Calculated properties

2H-WSe2 [P63/mmc], +1% biaxial strain in the (0001) plane, other dimensions held | PBE+D3(BJ) | mean nearest-neighbour distance 2.543 Å | shortest center-to-vertex distance in the W coordination polyhedron 2.543 Å | largest W–ligand distance in the first coordination shell 2.543 Å
4H-SiC, +1.2% shear strain between [11-20] and [1-100] | GGA-PBEsol | mean nearest-neighbour distance 1.882 Å | shortest center-to-vertex distance in the C coordination polyhedron 1.881 Å | largest C–ligand distance in the first coordination shell 1.896 Å